We ran PET-OMat-S (machine-learned potential) on tetragonal SrRhNiGa$_{2}$ intermetallic (space group I$\bar{4}$m2, no. 119) and found that its bulk elastic modulus is 69 GPa.
We ran MACE-MPA-0 (machine-learned potential) on monoclinic Zr$_{2}$Hf$_{2}$S$_{5}$O (space group Cm, no. 8) and found that its bulk elastic modulus is 74 GPa.
When rhombohedral Zr$_{4}$Se$_{7}$S (space group R3m, no. 160) is calculated with PET-OMAD-S (machine-learned potential), the bulk elastic modulus is 38 GPa.
When tetragonal TiV$_{5}$Pt$_{2}$ intermetallic (space group P$\bar{4}$m2, no. 115) is calculated with HSE06, the bulk elastic modulus is 236 GPa.
When monoclinic Al$_{3}$Ga$_{3}$SbP$_{2}$As$_{3}$ (space group Cm, no. 8) is calculated with PBEsol, the bulk elastic modulus is 72 GPa.
We ran PET-OMat-S (machine-learned potential) on rhombohedral Co$_{3}$Sn$_{4}$ intermetallic (space group R$\bar{3}$m, no. 166) and found that its bulk elastic modulus is 95 GPa.
We ran PBEsol on BaPdCuGa2 (space group P4/nmm) and found that its bulk elastic modulus is 60 GPa.
When tetragonal AuRb$_{4}$KO$_{2}$Te (space group P4/mmm, no. 123) is calculated with PBEsol, the bulk elastic modulus is 22 GPa.